Calculations on scandium beryllium germanide (ScBeGe) (No. 194) with r2SCAN yield a volume of 15.6 Å³ per atom.
With r2SCAN+rVV10, we obtain for Bi2ReO6F (No. 9) a formation energy of -1.70 eV per atom.
Calculations on intermetallic Ra2Sn (No. 62) with r2SCAN yield a volume of 48.7 Å³ per atom.
With HSE06, we obtain for platinum thorium selenide (Pt2ThSe4) (No. 88) a calculated least direct gap of 1.76 eV.